First-principles data

Na3La2PaSe6 in C2/m / r2SCAN+rVV10 / electric field gradient V_zz at La: 3.06 ×10²¹ V/m² / EFG asymmetry parameter η at the La site: 0.08 / abs(C_Q) for La: 15.2 MHz / highest NQR transition frequency for La: 3.27 MHz
Ag2Zr(SeO3)2F2 in Cmce / r2SCAN / electric field gradient V_zz at Zr: -1.97 ×10²¹ V/m² / EFG asymmetry parameter η at the Zr site: 0.13 / abs(C_Q) for Zr: 8.38 MHz / highest NQR transition frequency for Zr: 2.51 MHz
CuPt3Hf2 in P4mm / r2SCAN / electric field gradient V_zz at Cu: -2.33 ×10²¹ V/m² / EFG asymmetry parameter η at the Cu site: 0.00 / abs(C_Q) for Cu: 12.4 MHz / highest NQR transition frequency for Cu: 6.20 MHz
BiIn2 in I4/mmm / r2SCAN+rVV10 / electric field gradient V_zz at In: -1.55 ×10²¹ V/m² / EFG asymmetry parameter η at the In site: 0.00 / abs(C_Q) for In: 28.8 MHz / highest NQR transition frequency for In: 4.81 MHz / electric field gradient V_zz at Bi: 19.4 ×10²¹ V/m² / EFG asymmetry parameter η at the Bi site: 0.00
Sc4NSe3 in Cmmm / r2SCAN / electric field gradient V_zz at N: -1.34 ×10²¹ V/m² / EFG asymmetry parameter η at the N site: 0.46 / abs(C_Q) for N: 0.664 MHz / highest NQR transition frequency for N: 0.575 MHz
Bi2La2Ba2P in I4/mmm / r2SCAN+rVV10 / electric field gradient V_zz at P: 4.17 ×10²¹ V/m² / EFG asymmetry parameter η at the P site: 0.00
AlCu4La2Ge3 in P-4m2 / r2SCAN / electric field gradient V_zz at La: 6.33 ×10²¹ V/m² / EFG asymmetry parameter η at the La site: 0.80 / abs(C_Q) for La: 31.5 MHz / highest NQR transition frequency for La: 6.29 MHz / electric field gradient V_zz at Al: -3.10 ×10²¹ V/m² / EFG asymmetry parameter η at the Al site: 0.00
MnZnP2O7 in P-1 / r2SCAN+U / electric field gradient V_zz at Zn: -6.39 ×10²¹ V/m² / EFG asymmetry parameter η at the Zn site: 0.29 / abs(C_Q) for Zn: 18.8 MHz / highest NQR transition frequency for Zn: 5.56 MHz / electric field gradient V_zz at Mn: 8.34 ×10²¹ V/m² / EFG asymmetry parameter η at the Mn site: 0.86
TaMnP in P-62m / r2SCAN / electric field gradient V_zz at Ta: -11.5 ×10²¹ V/m² / EFG asymmetry parameter η at the Ta site: 0.98 / abs(C_Q) for Ta: 880 MHz / highest NQR transition frequency for Ta: 169 MHz / electric field gradient V_zz at Mn: 1.10 ×10²¹ V/m² / EFG asymmetry parameter η at the Mn site: 0.72
Al3Zr12Mg in P4/mmm / r2SCAN / electric field gradient V_zz at Mg: 0.15 ×10²¹ V/m² / EFG asymmetry parameter η at the Mg site: 0.00 / abs(C_Q) for Mg: 0.698 MHz / highest NQR transition frequency for Mg: 0.210 MHz
WTa3 in P4/mmm / r2SCAN / electric field gradient V_zz at W: 1.74 ×10²¹ V/m² / EFG asymmetry parameter η at the W site: 0.00
C16H6Cu2N16 in P21/c / r2SCAN+rVV10 / electric field gradient V_zz at Cu: -17.3 ×10²¹ V/m² / EFG asymmetry parameter η at the Cu site: 0.51 / abs(C_Q) for Cu: 91.8 MHz / highest NQR transition frequency for Cu: 47.9 MHz